First-principles data

a 3-layer stack of BN in Ab Ca Ab stacking (stacking listed bottom to top, anions in uppercase, symmetric dual-gate doping, electronic temperature 300 K, fixed atomic positions, step = top minus bottom vacuum potential, both extrapolated to the midplane between the outermost atoms) was studied in rev-vdW-DF2 with spin-orbit coupling (remark: the same calculation in r2SCAN+rVV10 missed its lab check), where its potential step ΔV at 3×10¹³ cm⁻² hole doping equals 0.0 mV, its potential step ΔV at 1×10¹³ cm⁻² hole doping equals 0.0 mV, its potential step ΔV at 0.3×10¹³ cm⁻² hole doping equals 0.0 mV and its built-in potential step without free carriers equals 0.0 mV.

Within transition-state theory on optB88-vdW//r2SCAN+rVV10, the reaction [C4H10O3P]* + Ru(tmm)(CO)3 → [C4H10O3P]Ru(tmm)(CO)2* + CO (Ru(tmm)(CO)3 = tricarbonyl(trimethylenemethane)ruthenium) at a full inhibitor layer of butylphosphonic acid (bound by BuPO3H2 → PC4H10O3* + ½ H2; 5.4 per nm²) on clean Cu(111) (at a gas pressure of 10 Pa, in a 1.48 nm² simulation cell) (remark: not checked against measurements; from a constrained structure, not a true saddle; with estimated vibrations) is found to have a log10 of the forward rate constant from the adsorbed state (s⁻¹) at 250 °C of -39.2.

Within rev-vdW-DF2//r2SCAN+rVV10, the reaction SiH2Cl2(g) → SiHCl2* + H* (dissociative adsorption) at the two atoms of one dimer (bare Ge and bare Ge) on clean Ge(001)-2×1 (2.56 nm² cell) (remark: r2SCAN+rVV10 missed its lab check on barriers) is found to have an energy barrier measured from the adsorbed state of 0.61 eV, a ΔE_TS with reactants at infinite separation as reference of 0.21 eV, a reverse barrier of 1.53 eV and a max(E_j − E_i) over all states i and later states j of the reaction path of 0.61 eV.

Within PBEsol on HSE06 geometries, a substitutional B impurity at the Si site in 4H-SiC in P6_3mc (4H crystal, hexagonal (h) silicon lattice site, Q = 0, electron spin 1/2, roughly Cs defect geometry) is found to have a total spin population on the B atoms of 0.02 electrons, a total spin population on the C atoms of 0.89 electrons and a total spin population on the Si atoms of 0.09 electrons.

Within DFT-r2SCAN, H_i defect in amorphous In-Ga-Zn oxide, cation ratio In:Ga:Zn = 3:2:1 (site mean, E_F set to the CBM, μ = ½E(H2)) (remark: a learned potential made the glass; not checked against measurements; some of its traps are shallow in r2SCAN, and may ionise in a larger cell) is found to have a defect formation energy, q = -1 of 0.97 eV.

Within DFT-HSE06, La on Hf's site next to a vacancy of O in monoclinic HfO2 in P21/c (on the O site with 3 Hf neighbours at a mean 2.08 Å, net spin 1 μB at charge +2 and 0 μB at charge +1) (remark: such values missed their lab check) is found to have an effective phonon frequency ħΩ for charge state +2 in the +2/+1 configuration coordinate diagram of 24 meV, a ΔE_rel at q = +1, initial geometry q = +2 of 1.46 eV, an electron–phonon coupling strength (Huang–Rhys factor) in charge state +1, from the geometry of charge state +2 of 42, an effective phonon frequency ħΩ for charge state +1 in the +2/+1 configuration coordinate diagram of 31 meV and an emission bandwidth at 0 K for electron capture by a center of charge +2 of 0.57 eV.

Within RPBE//rev-vdW-DF2, adsorbed CHCHCHCHCHC on the Al-terminated γ-TiAl(110) surface (remark: the same calculation in rev-vdW-DF2 missed its lab check) is found to have a formation energy referenced to gas-phase CH4 and H2 of 8.37 eV.

A Pt monovacancy in Al3 Pt2 in P-3m1 was studied in RPBE + defect scattering theory (remark: not checked against measurements; spin-orbit coupling would change it), where its orientationally averaged specific residual resistivity (dilute limit) equals 13.4 μΩ cm per at.%.

Within r2SCAN+rVV10, Bi-doped polar orthorhombic Hf0.5Zr0.5O2 (Pca2₁) with Bi on 18.8% of cation sites and charge-compensating vacancies on 4.69% of O sites (no applied stress, random alloy modelled by one Hf13Zr13Bi6O61 SQS, single-domain, axis convention: 1 the longest axis, 3 parallel to P on the fluorite-referenced branch) (remark: not checked against measurements) is found to have a piezoelectric coefficient e33 of -0.15 C/m², a piezoelectric coefficient e31 of -0.66 C/m², a piezoelectric coefficient e32 of -1.58 C/m², a piezoelectric coefficient e15 of -0.07 C/m² and a piezoelectric coefficient e24 of 0.62 C/m².

Within DFT-r2SCAN, a free-standing 0.81 nm thick (110) film of Al1 Ni1 in Pm-3m (4-atomic-layer-thick film) (remark: not checked against measurements) is found to have a formation energy per atom relative to the parent bulk crystal at 0 K of 0.322 eV atom⁻¹ and an excess energy per unit nominal surface area at 0 K of 1.78 J m-2.

A native O interstitial in c-In2O3 (q = +1, point group C1) was studied in PBEsol at r2SCAN's lattice, where its oxygen–oxygen bond distance in the defect centre equals 1.376 Å.

The mean line of the regular O atoms inside the amorphous Al2O3 in a stack of Al2O3/Al0.25Ga0.75N(0001) stack was studied in HSE06 ΔSCF (remark: one small model of the interface; the glass has partly ordered), where its E_B(O 1s) vs. Al0.25Ga0.75N VBM, calibrated on one measured line equals 528.96 eV.

Within DFT-r2SCAN, an O atom (bonded to 4 Zn at 1.92 to 2.02 Å) in amorphous ternary oxide containing indium and zinc in a mole ratio of 1 to 3 (pristine structure from quench run 1) (remark: such values missed their lab check; a learned potential made the glass) is found to have a NQCC C_Q for ¹⁷O of 2.10 MHz and a η_Q of 0.67.

Within r2SCAN+rVV10, AlN:Ca,O (rock salt, Ca cation fraction 8.33%, O anion fraction 8.33%) (cell and ions relaxed to zero stress, single Al44Ca4N44O4 SQS cell) (remark: not checked against measurements) is found to have a unit-cell dimension a of 4.110 Å.

Within DFT-r2SCAN, an O atom (bonded to 1 Ga and 2 Zn; 3.21 Å from the defect) at an O vacancy (charge 0; the missing O was bonded to 2 Ga and 1 Zn; nearest metals Ga at 1.6 Å, Ga at 1.7 Å, Zn at 2.6 Å, Ga at 3.3 Å and Zn at 3.5 Å) in low-density a-InGaZnO4 (ρ = 5.24 g/cm³) (remark: such values missed their lab check; a learned potential made the glass) is found to have a NQCC C_Q for ¹⁷O of 4.50 MHz and a η_Q of 0.09.

gaseous Ru(CH2CHCHCH2)(CO)3 (10 Pa in 100 Pa of N2) was studied in unimolecular rate theory on r2SCAN-D4//PBE0-D3(BJ) (remark: the same calculation in ωB97M-V missed its lab check on main-group rates), where its log10(k_max / s⁻¹) for total one-step unimolecular decomposition at 100 °C, with k_max an upper bound equals -7.2, its log10(k_max / s⁻¹) for total one-step unimolecular decomposition at 200 °C, with k_max an upper bound equals -1.7, its log10(k_max / s⁻¹) for total one-step unimolecular decomposition at 300 °C, with k_max an upper bound equals 1.8, its log10(k_max / s⁻¹) for total one-step unimolecular decomposition at 400 °C, with k_max an upper bound equals 4.1 and its temperature for an upper-limit total one-step unimolecular decomposition rate of 0.01 s⁻¹ equals 195 °C.

Within LAK on r2SCAN geometries, a Zn atom (neighbours O at 1.94, 1.97 and 2.09 Å; H at 1.67 Å; nearest metal Zn at 2.63 Å; 1.67 Å from the defect) at an O vacancy holding one H (charge +1; as H on metal; the missing O was bonded to 1 In and 2 Zn; nearest metals Zn at 1.8 Å, Zn at 1.9 Å, In at 2.8 Å, Zn at 2.8 Å and Zn at 3.3 Å) in amorphous In-Ga-Zn oxide (In:Ga:Zn = 1:1:2) (remark: such values missed their lab check; a learned potential made the glass) is found to have an electric quadrupole interaction constant C_Q(⁶⁷Zn) of 20.7 MHz and a η_Q of 0.63.

the gas-phase fragmentation of precursor ion InBr3(CO)⁺ to product ion InBr3⁺ and neutral CO was studied in ωB97M-V//ωB97X-D3(BJ) (remark: not checked against measurements), where its fragmentation energy at 0 K equals 0.60 eV.

The etch step (*O)3TiF + HF(g) + H2O(g) → (*O)2TiF2···*OH + H2O(g) (HF adding across the Ti-O back bond, with H2O as the proton's relay; Ti in place of the reacting Si atom) on (101) surface of α-cristobalite SiO2 with a single-silanol density of 4.9 nm⁻² (1.63 nm² slab model) was studied in HSE06-D3(BJ)//r2SCAN+rVV10 with a CCSD(T) cluster correction (remark: r2SCAN+rVV10 missed its lab check on barriers; a better way to the gas may need less; a lower adsorbed state, with the proton already passed, may exist), where its ΔE_overall (maximum of later-state minus earlier-state energy, incl. desorption) equals 0.84 eV.

The reaction OH* → O* + H* (decomposition of an adsorbed fragment; the group's H moves to a surface Si atom that is two bonds from its site, and its O atom bonds to a surface Si atom that is bonded to its site) at the two atoms of one dimer (Si-OH and Si-H) on Si(001)-(2×1), bare except at the reaction site (lateral cell area of 2.36 nm²) was studied in RPBE//r2SCAN+rVV10 (remark: not checked against measurements), where its reaction energy, E(products) − E(reactants) equals 0.29 eV and its reaction energy into the product at the optimal site identified equals -0.42 eV.

Within r2SCAN+rVV10, the reaction Mg* + 2 Cl* + 2 iPrOH(g) → Mg vacancy + Mg(OiPr)2(g) + 2 HCl(g) at a top Mg atom (originally bonded to 5 Cl) on (10-14) MgCl2 (A = 1.56 nm² per surface cell) (remark: this method missed its lab check on which materials etch) is found to have an overall reaction energy, normalised to the number of atoms removed of 5.13 eV.

the gas-phase dissociative ionization e⁻ + Si(nBu)F2 → Si(nBu)F + F⁺ + 2 e⁻ was studied in CCSD(T)//ωB97X-D3(BJ) (remark: not checked against measurements), where its 0 K thermochemical limit for the reaction equals 22.51 eV.

(cyclopentadienyl)tris(dimethylamido)hafnium adsorbed on a full inhibitor layer of thiophene (bound by thiophene → C4H4S*; 2.5 per nm²), less one molecule per cell, on clean Ru(0001) (slab cell with a surface area of 1.57 nm²) was studied in r2SCAN+rVV10 (remark: not checked against measurements), where its molecular adsorption energy, E(surface + molecule) − E(surface) − E(molecule) equals -1.26 eV.

A substitutional vanadium impurity at the Be site in α-BeO was studied in DD-RSH-CAM (remark: less sure for a partly filled d or f shell; the host's gap may be too wide; this method missed its lab check), where its transition level ε(2+/3+) measured from the VBM equals 1.19 eV, its transition level ε(2+/3+) measured down from the CBM equals 10.49 eV, its transition level ε(1+/2+) measured from the VBM equals 2.63 eV, its transition level ε(1+/2+) measured down from the CBM equals 9.04 eV, its transition level ε(0/1+) measured from the VBM equals 6.50 eV and its transition level ε(0/1+) measured down from the CBM equals 5.18 eV.